Calculated properties

* Cu2STe2Zr (P-1, No. 2), neutral antisite Zr on the Cu sublattice (Zr_Cu) (next to 1 Cu, 2 S, 2 Te and 2 Zr), 24-atom supercell: r²SCAN M_tot per cell 1 Bohr magnetons, maximum local spin moment 0.170 Bohr magnetons
* AuNi5Te8 (I-4m2, No. 119), neutral vacancy on the Ni sublattice (V_Ni) (6-fold site), 28-atom supercell, referenced to the pure elements: optB88-vdW (remark: doubtful: it includes the strain energy of another functional's geometry) E_f 1.09 eV